Calculated properties

| formula | symmetry | case | functional | result |
|---|---|---|---|---|
| CrP2O8 | No. 15 | temperature: 300 K | r2SCAN | median group velocity of heat-carrying phonons along the direction of lowest thermal conductivity 2.1 km/s; median heat-carrier lifetime in the least thermally conductive direction 6.9 ps |
| Y4N2Se2S | No. 12 | conduction electrons | HSE06 with spin–orbit coupling | 300 K Seebeck coefficient when doped to 1e+18 carriers per cubic centimeter -584 uV/K; 300 K Seebeck coefficient when doped to 1e+19 carriers per cubic centimeter -386 uV/K; 300 K Seebeck coefficient when doped to 1e+20 carriers per cubic centimeter -191 uV/K; 300 K Seebeck coefficient when doped to 1e+21 carriers per cubic centimeter -29 uV/K |
| CuZnPdO4 | No. 74 | temperature: 300 K | r2SCAN | frequency below which phonons contribute 50% of κL in 100 nm grains 89 cm⁻¹; frequency below which phonons contribute 90% of κL in 100 nm grains 258 cm⁻¹ |
| K3Ta(O2)4 | I-42m | - | r2SCAN | optical permittivity ε_opt 2.60; ε_ionic 7.56; refractive index n 1.61; birefringence magnitude 0.020; normal-incidence reflectivity from ε∞ 0.055; electronic part of the polarisability (αel) 15.0 Å³ per formula unit |